First-principles data

K2MoCl4F2 [P-1, #2] was studied in r2SCAN+U shifted to the HSE06 gap, where its n_∞ equals 1.79, its clamped-ion dielectric permittivity ε(∞) equals 3.20, its index of refraction at 589 nm equals 1.84, its birefringence in the long-wavelength limit equals 0.191, its birefringence value (Δn) at λ = 589 nm equals 0.162 and its direct-transition absorption onset at α = 1 × 10⁴ cm⁻¹ equals 1.99 eV.